B7N5P2 (I-4m2) by DFT (PBEsol) -> volume 7.3 Å³/atom